Simulation summary

HSE06 on r2SCAN geometries predicts that an O atom (bonded to 3 In; 2.92 Å from the defect) at an O vacancy (charge +2; the missing O was bonded to 3 In; nearest metals In at 2.3 Å, In at 2.5 Å, In at 2.7 Å, In at 3.2 Å and Ga at 3.5 Å) in amorphous InGaZnO4 quenched at 270 K/ps (remark: such values missed their lab check; a learned potential made the glass) has a ¹⁷O C_Q of 5.35 MHz.